Computed values

When diffusion of the Si vacancy along the (103)[010] symmetric tilt grain boundary in C11b MoSi2 is calculated with DFT-r2SCAN (remark: not checked against measurements), the segregation energy from the same defect in bulk MoSi2 (negative if bound) is -2.02 eV.